First-principles data

r2SCAN meta-GGA run on amorphous InGaZnO_x (In/Ga/Zn molar ratio 10/1/1), 6 Zn atoms, pristine, quenched model 7 (remark: such values missed their lab check; a learned potential made the glass) finished: all-site mean magnitude of C_Q (eQV_zz/h) for ⁶⁷Zn = 27.4 MHz